First-principles data

Calculations on HfZrCoNi in Amm2 with r2SCAN+rVV10 yield a volume of 15.8 Å³ per atom.
Calculations on Ba3As2P4N8O6 in P-1 with HSE06 yield a theoretical band gap of 5.35 eV.
Calculations on CdInAsS in R3m with r2SCAN yield a mean electron effective mass of 0.06 electron masses.
With LDA, we obtain for Ca2RuH6 in Fm-3m a mean electronic relative permittivity of 5.001, a long-wavelength refractive index (mean over directions) of 2.236 and a birefringence (extraordinary less ordinary index) of 0.000.
Calculations on YAlTe2 in Pm with MS-PBEl (remark: doubtful: this method may have relaxed the cell to another structure than the given one) yield a volume of 26.7 Å³ per atom.
Calculations on Ti3Zn2Ga in P4/mmm (-1.5% biaxial strain parallel to (001)) with PBEsol yield a lowest optical phonon at the zone centre (negative if imaginary) of 106.9 cm⁻¹.
With r2SCAN+SOC, we obtain for Mg4Pt3AuGa2 in C2 (+1% biaxial strain parallel to (001)) a theoretical band gap of 0.00 eV.
With PET-OMat-S (machine-learned potential), we obtain for Zr2VCN2 in Cm (remark: without LO-TO splitting) a highest zone-center phonon frequency of 605 cm⁻¹.
With vdW-DF3-opt2, we obtain for RbVN2 in Fd-3m a shear modulus (Hill average) of 37.40 GPa, a Young's modulus (Hill average) of 100.8 GPa, an elastic constant C11 of 140.2 GPa, an elastic constant C12 of 94.37 GPa, an elastic constant C44 of 51.97 GPa and a Poisson's ratio (Hill average) of 0.347.
With SevenNet-0 (machine-learned potential), we obtain for BaLaCu2Bi2 in P-3m1 a lowest optical phonon at the zone centre (negative if imaginary) of 35.92 cm⁻¹.
Calculations on antifluorite Rb2O in Fm-3m with PBE0-1/3 yield a theoretical smallest direct gap of 4.733 eV.
Calculations on SrNiGaGe2 in I4mm (in the SrNiSnGe2 lattice) with HSE06 yield a theoretical band gap of 0.00 eV.
With vdW-DF-C09, we obtain for MgZnO2 in Pmmn (at 12 GPa) a volume of 9.1 Å³ per atom.
With HISS, we obtain for YAuP in P-6m2 a theoretical band gap of 0.00 eV.
Calculations on Ta2CrRu in Fm-3m with PBEsol yield a lowest optical phonon at the zone centre (negative if imaginary) of 168.6 cm⁻¹.
With PBEsol, we obtain for BaV2O6 in C2/m a volume of 17.9 Å³ per atom.